Compound & System & Theory & Remark & Isotropic HFCC of magnesium-25 [MHz] & Axial component b of the ²⁵Mg hyperfine tensor (A$_{∥}$ = A$_{iso}$ + 2b) [MHz] \\
\hline
MgO (magnesium oxide) & Nb substituting for Mg, charge +2, spin 1/2, about D4h symmetry, nucleus: Mg with 6 O at 2.05 to 2.15 Å, 3.04 Å from the atom with the most spin, mean of 4 alike & hybrid DFT (HSE06) & the isotropic part lacks core polarization & -0.91 & -0.15 \\